DFT results

crystal & symmetry & system & theory & softest optical mode frequency at q = 0 (negative if unstable) [cm^-1] \\
\hline
In$_2$GaP$_3$ & I$\bar{4}$m2, tetragonal & -3% (110) biaxial strain & PET-MAD-S 1.6 (machine-learned potential) & 64.88 \\
ordered CdS$_{0.25}$Se$_{0.5}$Te$_{0.25}$ & P3m1, trigonal & - & SevenNet-0 (machine-learned potential) & 24.81 \\
ordered IrGe$_{0.4}$Si$_{0.6}$ & P4/mmm, tetragonal & - & SevenNet-0 (machine-learned potential) & -78.17 \\
Ta2Al3C4 & P63/mmc & - & PET-OMAD-S (machine-learned potential) & 52.06 \\
ordered ZrNiGe$_{0.25}$Si$_{0.75}$ & Pm, monoclinic & - & MACE-MPA-0 (machine-learned potential) & 88.44 \\
Ba$_6$GaN$_5$ & P6$_3$/mcm, hexagonal & - & r²SCAN+D3(BJ) & 29.46 \\
orthorhombic silicon diselenide & - & - & PET-OMat-S+D3(BJ) (machine-learned potential) & 58.26 \\
zinc-blende gallium arsenide & F$\bar{4}$3m, cubic & -3% (001) biaxial strain & PBE & 267.0 \\